Computed values

Task: estimate the PBEsol result for Lu2ZnIn (I4/mmm).
Answer: density of electronic states g(E) within roughly 0.4 eV on either side of the Fermi level 0.625 states/eV per atom and maximum zone-centre vibrational frequency of the computational cell 165.2 cm^-1